DFT results

ωB97X-D3(BJ) run on gaseous SI, name: sulfur monoiodide finished: S–I distance = 2.288 Å